DFT results

When an O atom (neighbours Ga at 1.82 Å (which has 4 O), Zn at 1.98 Å (5 O), Zn at 2.03 Å (4 O), In at 2.24 Å (6 O); 2.3 Å from the defect) at an O vacancy (charge +2; the missing O was bonded to 2 Ga and 2 Zn; nearest metals Ga at 2.1 Å, Zn at 2.2 Å, Zn at 2.3 Å, Ga at 2.3 Å and In at 3.4 Å) in amorphous InGaZnO4 (cooled at 3 K/ps) (1 eV broadening, energy scale calibrated to ZnO's measured peak) is calculated with r2SCAN with a full core hole (remark: such values missed their lab check; a learned potential made the glass), the onset of the O K-edge absorption (where the cross-section reaches 0.25 Mb) is 532.04 eV, the centroid of the O K-edge absorption (over 528 to 548 eV) is 539.09 eV, the peak energy of the O K-edge absorption (1st of 2 peaks) is 534.9 eV and the peak energy of the O K-edge absorption (2nd of 2 peaks) is 540.8 eV.